r2SCAN with the RPA's correction predicts that a neutral N vacancy (V_N) in LiZnN in F-43m, No. 216 has a N vacancy formation energy with RPA correction of 2.59 eV.